YNaRbCsCl6 (space group F-43m), -2.4% biaxial strain in the (001) plane, other dimensions held
functional: DFT (r2SCAN)
remark: doubtful
hole mass (harmonic mean over directions): 1.644 m_e

Ga2MgSiO6 (space group R3)
functional: rSCAN
hole mass (harmonic mean over directions): 1.804 m_e

Zn7CdS7Se (space group P3m1)
functional: mTASK
hole mass (harmonic mean over directions): 0.570 m_e
median energy of the optical transitions: 8.066 eV

C5H5Cl3Zr (space group P2_1/m), at 1.5 GPa
functional: DFT (LDA)
hole mass (harmonic mean over directions): 3.768 m_e

Y4Hf3Zr3O18 (space group Cm)
functional: DFT (r2SCAN)
hole mass (harmonic mean over directions): 1.343 m_e

BN (space group P-6m2), +3% uniaxial strain along [1-100]
functional: r2SCAN+rVV10
remark: doubtful
hole mass (harmonic mean over directions): 1.283 m_e

TaSn2Al3Ca3O14 (space group P321)
functional: DFT (PBEsol)
hole mass (harmonic mean over directions): 2.494 m_e

PoSbBr (space group P3m1)
functional: vdW-DF-cx
remark: doubtful: the gap is so narrow that the bands may be inverted
hole mass (harmonic mean over directions): 0.103 m_e

C26H18Se2 (space group P-1), at 2 GPa
functional: DFT (LDA)
remark: doubtful
hole mass (harmonic mean over directions): 3.255 m_e

C9H6AuClN3PS3 (space group P-1), at 2 GPa
functional: DFT (LDA)
hole mass (harmonic mean over directions): 1.803 m_e

ilmenite SnZnO3, -0.5% uniaxial strain along [0001]
functional: DFT (r2SCAN)
hole mass (harmonic mean over directions): 2.721 m_e
energy relative to the unstrained cell: 0.207 meV/atom
uniaxial stress, positive in tension: -0.945 GPa

CsRbAg6Te4 (space group C2/m), +1.6% uniaxial strain along [001], other dimensions held
functional: DFT (PBEsol)
remark: doubtful: the result may have an error that comes from the set-up or the analysis
hole mass (harmonic mean over directions): 0.484 m_e

Al7As4Sb3 (space group R3)
functional: DFT (r2SCAN)
hole mass (harmonic mean over directions): 0.247 m_e

HgNaPS4 (space group I-4)
functional: BEEF-vdW
hole mass (harmonic mean over directions): 1.534 m_e

CdRbCl2Br (space group P4/mmm), +2% uniaxial strain along [001], other dimensions held
functional: r2SCAN+D3(BJ)
hole mass (harmonic mean over directions): 0.579 m_e
energy relative to the unstrained cell: 1.744 meV/atom
uniaxial stress, positive in tension: 1.138 GPa

GeH2Br2 (space group C2/m)
functional: DFT (LDA)
remark: doubtful: it relaxed to a cell whose proportions differ from the given one's by over 8%
hole mass (harmonic mean over directions): 1.492 m_e